{"formula": "Cu2Al5", "sg": "I4/mmm", "case": "-1.5% biaxial strain in the (100) plane", "xc": "EAM (force field)", "mean atomic volume [Å³ per atom]": 14}
{"formula": "Al2CuPSe2", "sg": "I-4m2, tetragonal", "xc": "HISS", "theoretical bandgap energy [eV]": 2.4}
{"formula": "Co4NiVS8", "sg": "R3m", "case": "+3% biaxial strain in the (0001) plane", "xc": "HSE", "remark": "doubtful", "largest atomic spin magnetic moment [μB]": 2.480}
{"formula": "Au6CdAs", "sg": "Pmm2", "xc": "GGA-PBEsol", "theoretical bandgap energy [eV]": 0.0}
{"formula": "Nb2Co2GeSi", "sg": "Pmc21", "case": "at 4 GPa", "xc": "r²SCAN", "unit-cell edge length a [Å]": 3.656, "unit-cell parameter b [Å]": 7.021, "c-axis length [Å]": 6.226, "crystal density [g/cc]": 8.403, "mean NN distance [Å]": 2.392, "shortest Nb nearest-neighbour distance [Å]": 2.612}
{"formula": "Cr5CuSe8", "sg": "F-43m, cubic", "xc": "HSE", "net magnetic moment μ [μ_B/atom]": 1.1}
{"formula": "Ta2HfSiC4", "sg": "P3m1, trigonal", "xc": "HSE", "lowest zone-center optical phonon frequency (negative if imaginary) [cm⁻¹]": 65.14}
{"formula": "wurtzite Si0.5Ge0.5", "sg": "P6_3mc, hexagonal", "xc": "r²SCAN", "mean atomic volume [Å³ per atom]": 21}
{"formula": "CdZnRu2Cr", "sg": "Pmmn, orthorhombic", "case": "at the lattice parameters of CrRu2ZnGa", "xc": "GGA-PBEsol", "net magnetic moment μ [μ_B/atom]": 0.1}
{"formula": "Fe3PdPtNi7", "sg": "Pmmm", "xc": "GGA-PBEsol", "formation energy from the elements [eV per atom]": -0.1}
{"formula": "nickeline (NiAs)", "sg": "P63/mmc", "case": "+2.25% biaxial strain in the (0001) plane", "experimental value": "unstrained NiAs (niccolite, P63/mmc): band gap = 0 eV (metallic, no gap)", "xc": "r²SCAN", "theoretical bandgap energy [eV]": 0.0}
{"formula": "Br3F", "sg": "Cmc2_1, orthorhombic", "xc": "LDA", "effective mass of electrons [m_e]": 0.91}
{"formula": "NiPd3Ti2Ge3", "sg": "Amm2, orthorhombic", "case": "under biaxial strain of -2.25% in the (001) plane", "xc": "optB88-vdW", "electronic density of states near the Fermi level (within about 0.2 eV) [states/eV per atom]": 0.928}
{"formula": "ordered Rb0.5K0.5AgCl3", "sg": "P-1, triclinic", "case": "at a pressure of 2 GPa", "xc": "r²SCAN", "R(589 nm) [%]": 7.986, "refractive index n (λ = 589 nm)": 1.242, "imaginary part of the refractive index at 589 nm": 0.610, "refractive index n (λ = 193 nm)": 1.987, "imaginary part of the refractive index at 193 nm": 0.239}
{"formula": "TcRb3O4", "sg": "I-42m, tetragonal", "case": "-2% strain applied along the [100] axis", "xc": "GGA-PBEsol", "remark": "doubtful", "harmonic average of the effective mass of holes over crystal directions [m_e]": 5.330}
{"formula": "ordered NiWSi1.5Ge0.5", "sg": "P4mm, tetragonal", "case": "shear strain of +3% between the [100] and [001] directions", "xc": "GAM", "theoretical bandgap energy [eV]": 0.0}
{"formula": "Zr8NiPdGa2", "sg": "P422", "xc": "r²SCAN", "mean atomic volume [Å³ per atom]": 20}
{"formula": "Pb2S3", "sg": "C2/c", "xc": "HSE", "remark": "doubtful: it includes the strain energy of another functional's geometry", "formation energy from the elements [eV per atom]": -0.3}
{"formula": "ordered Mg0.4Cd0.6S0.8Se0.2", "sg": "Imm2, orthorhombic", "xc": "HSE", "theoretical E_g^dir [eV]": 2.639}
{"formula": "AlCoTi", "sg": "P-62m, hexagonal", "xc": "GGA-PBEsol", "electronic density of states near the Fermi level (within about 0.2 eV) [states/eV per atom]": 0.544, "spin polarization near E_F [%]": 14.13, "largest atomic spin magnetic moment [μB]": 0.261}
{"formula": "GaZnAgSe3", "sg": "Cm, monoclinic", "case": "+1% strain applied along the [010] axis", "xc": "HSE", "theoretical bandgap energy [eV]": 1.1}
{"formula": "ordered HgAl1.5Ga0.5Te4", "sg": "C2, monoclinic", "xc": "PET-OMAD-S (machine-learned potential)", "formation energy from the elements [eV per atom]": -0.3}
{"formula": "Al4Co3Pt", "sg": "P4/mmm, tetragonal", "case": "+1.5% strain along the [110] axis, no transverse cell relaxation", "xc": "r²SCAN", "R(589 nm) [%]": 45.60, "refractive index n (λ = 589 nm)": 2.562, "imaginary part of the refractive index at 589 nm": 2.480, "refractive index n (λ = 193 nm)": 2.326, "imaginary part of the refractive index at 193 nm": 2.236}
{"formula": "WCrZr2N4", "sg": "C2/m, monoclinic", "case": "at the lattice parameters of Zr2TiWN4", "xc": "GGA-PBEsol", "net magnetic moment μ [μ_B/atom]": 0.3}
{"formula": "Ga2BaB2O7", "sg": "Cmcm, orthorhombic", "xc": "HSE", "theoretical E_g^dir [eV]": 6.042}
{"formula": "Al3Ga2PdHg3", "sg": "P-62m, hexagonal", "xc": "r2SCAN-L", "formation energy from the elements [eV per atom]": 0.0}
{"formula": "ordered NaNbSe0.5S2.5", "sg": "Cm, monoclinic", "xc": "SevenNet-0 (machine-learned potential)", "formation energy from the elements [eV per atom]": -0.9}
{"formula": "CoTi", "sg": "Pm-3m, cubic", "case": "-1.2% strain applied along the [111] axis", "xc": "GGA-PBEsol", "remark": "doubtful", "net magnetic moment μ [μ_B/atom]": 0.3}
{"formula": "ordered Cd0.5Hg0.5S0.25Te0.75", "sg": "P3m1, trigonal", "case": "+1% equibiaxial strain in (0001), other strain components zero", "xc": "r²SCAN", "mean NN distance [Å]": 2.748, "shortest Hg nearest-neighbour distance [Å]": 2.721, "longest Hg bond length in the first coordination shell [Å]": 2.862}
{"formula": "ordered ScSb2O4Br0.5Cl0.5", "sg": "I4/mmm, tetragonal", "xc": "r²SCAN", "effective mass of electrons [m_e]": 0.27}
{"formula": "C5H10N2Te2", "sg": "C2/c, monoclinic", "xc": "GGA-PBEsol", "remark": "doubtful", "effective mass of electrons [m_e]": 2.27}
{"formula": "TaY2As3O", "sg": "Immm, orthorhombic", "xc": "GGA-PBEsol", "electronic density of states near the Fermi level (within about 0.2 eV) [states/eV per atom]": 0.173, "VRH shear modulus G [GPa]": 40.49, "Young's modulus (Voigt–Reuss–Hill average) [GPa]": 108.1, "isotropic Poisson ratio (VRH)": 0.335, "speed of sound (longitudinal, polycrystalline) [km s⁻¹]": 4.877, "shear sound speed (polycrystalline) [km s⁻¹]": 2.430}